| Crystal | Space group | Method | Result |
|---|---|---|---|
| monoclinic NaCeAgS3 | No. 11 | r²SCAN | field gradient Vzz (Na) 0.29 ×10²¹ V/m²; field gradient's asymmetry (Na) 0.06; quadrupole coupling size (Na) 0.725 MHz; highest NQR line (Na) 0.363 MHz; field gradient Vzz (Ag) -5.15 ×10²¹ V/m²; field gradient's asymmetry (Ag) 0.11 |
| Rb2RuBr4F2 | C2/m | r2SCAN+rVV10 | nearest neighbours (Ru–F) 1.89 Å; nearest neighbours (Ru–Br) 2.51 Å; nearest neighbours (Rb–F) 2.91 Å |
| SmNi2Ge2 | I4/mmm | r²SCAN | resistivity times mean free path along worst axis 12.7 ×10⁻¹⁶ Ω m² |
| triclinic Mn2FeSnO6 | No. 1 | r2SCAN+U | site moments (Fe) -3.89 μB |
| orthorhombic Pt3Ag | No. 65 | r²SCAN | electrons per atom (filled shells, Pt 5d) 9.0; band centre from the Fermi level (filled shells, Pt 5d) -3.04 eV; electrons per atom (filled shells, Ag 4d) 9.8; band centre from the Fermi level (filled shells, Ag 4d) -4.29 eV |
| triclinic OsP3O9 | No. 2 | r²SCAN | energy of formation -1.91 eV/atom |
| La2GeO2S3 | Pnma | r2SCAN shifted to the HSE06 gap | onset of direct absorption at 1 per μm 3.79 eV; theoretical onset above band gap 0.29 eV; onset of direct absorption at 10 per μm 4.33 eV; direct absorption at 589 nm 0.00 per μm; efficiency of an ideal solar cell 0.5 μm thick by direct absorption 0.3 % |
| cubic TiNbMoIr | No. 216 | r²SCAN | theoretical band gap 0.00 eV |